Computed values

Hf2TiSi2 (211) (space group P4/mbm, no. 127) by r²SCAN (remark: on (211), next to Hf and Ti) => r2SCAN energy of H2O fragments coadsorbed on neighboring sites -3.49 eV
Nb3W5 (space group R3m, no. 160), slab: large by RPBE (remark: −1.92 eV on another face) => E_ad of N using RPBE -1.66 eV
U2Ru2Sn (210) (space group P4/mbm, no. 127) by r²SCAN (remark: perhaps lowered by a distortion) => specific surface energy 1.27 J m⁻²
Zr2BeSi (012) (space group P21/m, no. 11) by r²SCAN => specific surface energy 1.99 J m⁻²
HfGe2 (space group Cmcm, no. 63) by r²SCAN => mean E_vac for a set of vacancies 0.59 eV
Ni3Pt4Al (103) (space group I4/mmm, no. 139) by r²SCAN => workfunction 4.64 eV
K2(NO2)(NO3) (space group P1), (001) surface by r²SCAN => specific surface energy 0.14 J m⁻²
MoAs2O7 (space group P21/c) by r2SCAN+D4 => minimum optical phonon frequency at q = 0 37 cm^-1, highest zone-centre vibrational frequency including the LO shift 1027 cm^-1, total (electronic + ionic) dielectric constant normal to the layers 4.93
orthorhombic YVO3 (201) by r²SCAN (remark: may be polar) => specific surface energy 1.60 J m⁻²
Hf4C3N (space group R-3m), (01-18) surface, slab: large by RPBE => E_ad of H using RPBE -0.18 eV
Ba7NiTa16O48 (space group Cm), no spin by B3LYP => theoretical energy gap 2.88 eV
Rb2NaSmF6 (space group Fm-3m, no. 225) by HSE (remark: 4f levels left out) => theoretical minimum vertical gap between the valence and conduction bands 8.60 eV